Simulation summary

With r2SCAN meta-GGA, we obtain for MgNiIr in Imma, #74 a bandwidth of hyperbolic dispersion of 0.00 eV and an absorptive part ε2 of the interband dielectric function averaged from 800 to 2500 nm of 57.
Calculations on BaNi₂In in Pmma, #51 with r2SCAN meta-GGA yield a bandwidth of hyperbolic dispersion of 0.00 eV and an absorptive part ε2 of the interband dielectric function averaged from 800 to 2500 nm of 30.
Calculations on Ag₅ZnGa₂ in Immm, #71 with r2SCAN meta-GGA yield a bandwidth of hyperbolic dispersion of 0.00 eV and an absorptive part ε2 of the interband dielectric function averaged from 800 to 2500 nm of 46.
Calculations on GdOs2 in P63/mmc with r2SCAN meta-GGA yield a bandwidth of hyperbolic dispersion of 0.00 eV and an absorptive part ε2 of the interband dielectric function averaged from 800 to 2500 nm of 47.
With r2SCAN meta-GGA, we obtain for CuAl2-type Zr₂Ni a bandwidth of hyperbolic dispersion of 0.00 eV and an absorptive part ε2 of the interband dielectric function averaged from 800 to 2500 nm of 65.
With r2SCAN meta-GGA, we obtain for MgPt₂Si in Cmcm, #63 a bandwidth of hyperbolic dispersion of 0.00 eV and an absorptive part ε2 of the interband dielectric function averaged from 800 to 2500 nm of 25.
Calculations on In5GaSn4 in P4/mmm with r2SCAN meta-GGA yield a bandwidth of hyperbolic dispersion of 0.00 eV and an absorptive part ε2 of the interband dielectric function averaged from 800 to 2500 nm of 57.
With r2SCAN meta-GGA, we obtain for CaIrGeSi₂ in I4mm, #107 a bandwidth of hyperbolic dispersion of 0.00 eV and an absorptive part ε2 of the interband dielectric function averaged from 800 to 2500 nm of 43.
Calculations on HfZrPt₂ in Amm2, #38 with r2SCAN meta-GGA yield a bandwidth of hyperbolic dispersion of 0.00 eV and an absorptive part ε2 of the interband dielectric function averaged from 800 to 2500 nm of 41.
With r2SCAN meta-GGA, we obtain for Ti₄CrPd₃ in P4/mmm, #123 a bandwidth of hyperbolic dispersion of 0.00 eV and an absorptive part ε2 of the interband dielectric function averaged from 800 to 2500 nm of 50.
Calculations on Hf₆InSn in P4/mmm, #123 with r2SCAN meta-GGA yield a bandwidth of hyperbolic dispersion of 0.00 eV and an absorptive part ε2 of the interband dielectric function averaged from 800 to 2500 nm of 48.
Calculations on Ca₃LaPt₂ in Pmc2₁, #26 with r2SCAN meta-GGA yield a bandwidth of hyperbolic dispersion of 0.00 eV and an absorptive part ε2 of the interband dielectric function averaged from 800 to 2500 nm of 37.
Calculations on CaCu₅Si₂ in Immm, #71 with r2SCAN meta-GGA yield a bandwidth of hyperbolic dispersion of 0.00 eV and an absorptive part ε2 of the interband dielectric function averaged from 800 to 2500 nm of 28.
With r2SCAN meta-GGA, we obtain for Pd₈Bi₂Sb in Immm, #71 a bandwidth of hyperbolic dispersion of 0.00 eV and an absorptive part ε2 of the interband dielectric function averaged from 800 to 2500 nm of 40.
With r2SCAN meta-GGA, we obtain for HfZrTiAg in P4mm, #99 a bandwidth of hyperbolic dispersion of 0.00 eV and an absorptive part ε2 of the interband dielectric function averaged from 800 to 2500 nm of 43.
With r2SCAN meta-GGA, we obtain for La3Ni4Zn4 in Immm a bandwidth of hyperbolic dispersion of 0.00 eV and an absorptive part ε2 of the interband dielectric function averaged from 800 to 2500 nm of 48.